Simulation summary

| Crystal | Space group | Functional | Remark | Alloy formation enthalpy from the Fd-3m parent compounds ZrCr2 and VCr2 [meV/atom] |
|---|---|---|---|---|
| Cr4VZr | F-43m | WC | doubtful: it includes the strain energy of another functional's geometry | 21.5 |